{"formula": "H_Co defect 3.0 Å beneath the Co/Si-terminated (100) surface of CoSi", "case": "H sits at the side of the vacancy, whose formation is included", "xc": "rev-vdW-DF2", "signed vertical distance of H above the clean slab's top atoms [Å]": -1.93, "Δr(H) relative to the lattice site [Å]": 1.38, "nearest-neighbor H–Co distance [Å]": 1.59, "partial charge on H from Bader analysis [e]": -0.17, "Δr_max (host atoms) [Å]": 0.19}
{"formula": "ZrSi2(021) slab with one H atom substituted at the Zr site 4.6 Å below its Si-terminated surface", "case": "axes c < a < b, H sits at the side of the vacancy, whose formation is included", "xc": "rev-vdW-DF2", "signed vertical distance of H above the clean slab's top atoms [Å]": -4.05, "Δr(H) relative to the lattice site [Å]": 1.87, "nearest-neighbor H–Si distance [Å]": 1.61, "partial charge on H from Bader analysis [e]": -0.57, "Δr_max (host atoms) [Å]": 0.21}